a shorted capacitor of wurtzite Al0.67Sc0.33N (0001) between Ti-ended TiN(111) electrodes (8 cation planes thick, ordered alloy with zigzag chains of the rarer cation, rock-salt TiN strained to fit the film, abrupt single-domain model, with 1 N added for each outermost cation at its top interface, polarized away from the top interface, at the interface that the polarization points toward) was studied in r2SCAN+rVV10 (remark: not checked against measurements; the electrode is strained by up to 5.6%; an electrode reconstructed), where its N_contacts/A for Sc(film)–Ti(electrode) equals 25.3 per nm², its smallest interatomic separation between film-side Sc and electrode-side Ti equals 2.79 angstrom, its average length of interfacial contacts between Sc atoms of the film and Ti atoms of the electrode equals 3.68 angstrom, its N_contacts/A for Al(film)–Ti(electrode) equals 21.7 per nm², its smallest interatomic separation between film-side Al and electrode-side Ti equals 2.97 angstrom and its average length of interfacial contacts between Al atoms of the film and Ti atoms of the electrode equals 3.00 angstrom.